Simulation summary

hybrid DFT (HSE06) predicts that Sn3La6O2 (space group I4/mmm) has a calculated band gap of 0.0 eV.